First-principles data

According to ωB97X-D3(BJ), gaseous SbMe2(OiPr)⁻ (doublet, anion of: isopropoxodimethylantimony) (remark: the ion is at best metastable) has a net atomic charge of antimony in the Hirshfeld scheme of -0.02 e, a net Hirshfeld charge of each methyl (CH3) ligand of -0.21 e, an isopropoxide ligand charge (Hirshfeld) of -0.55 e, a Hirshfeld spin density on Sb of 0.70, a Hirshfeld spin density on each methyl ligand of 0.06 and an integrated Hirshfeld spin density on the isopropoxy group of 0.18.